DFT results

Calculations on the reaction Ge2H6(g) → GeH3* + GeH3* (dissociative adsorption; the two halves go to facing atoms of two dimer rows) at whichever two nearby dimer atoms give the lowest path (bare Si and bare Si) on clean Si(001)-2×1, strained by +1.5% in its plane (2.44 nm² cell) with transition-state theory on rev-vdW-DF2//r²SCAN+rVV10 (remark: r2SCAN+rVV10 missed its lab check on barriers; a barrierless path may exist; a spin crossing wasn't calculated; the path was followed in a higher electronic state) yield a log10 of the rate constant of crossing the barrier in s⁻¹ (from the adsorbed state, 800 °C) of 9.9 and a log10 of the rate constant of crossing the barrier in s⁻¹ (from the adsorbed state, 1000 °C) of 10.4.